HISS gives rhombohedral Hf2TiTe6 (space group R-3, No. 148) a N(E) within ~0.2 eV of EF of 0.086 states/eV per atom.
r²SCAN gives the (0001) surface of Ta3Te4 (space group P63/m) (7.1 Å film) a N(E) within ~0.2 eV of EF of 0.517 states/eV per atom.
GAM predicts that hexagonal ZrOsAs (10-10) (space group P-62m, No. 189) (slab thickness = 22.7 Å) has a N(E) within ~0.2 eV of EF of 0.552 states/eV per atom.
HSE06 predicts that a 2D sheet of monoclinic Zr2WTiTe8 (space group C2/m, No. 12) (1L) has a N(E) within ~0.2 eV of EF of 0.520 states/eV per atom.
HSE06 predicts that orthorhombic Pd4Sn (space group Fdd2, No. 43) has a N(E) within ~0.2 eV of EF of 0.354 states/eV per atom.
MS1 gives tetragonal WRu3Si2 (101) (space group P4/mmm, No. 123) (slab thickness = 11.0 Å) a N(E) within ~0.2 eV of EF of 0.515 states/eV per atom.
HSE06 predicts that tetragonal PdNi4 (110) (space group I4/mmm, No. 139) (slab thickness = 9.0 Å) (remark: doubtful: the cells may be in different spin or electronic states, so their differences needn't come from the stated change) has a N(E) within ~0.2 eV of EF of 0.260 states/eV per atom, a spin polarization P close to the Fermi level of -28.25 % and a highest spin moment of any atom of 1.184 μB.
PBEsol predicts that hexagonal Y2RuFe3 (10-10) (space group P63/mmc, No. 194) (slab thickness = 13.1 Å) has a N(E) within ~0.2 eV of EF of 1.090 states/eV per atom, a spin polarization P close to the Fermi level of -16.81 % and a highest spin moment of any atom of 2.070 μB.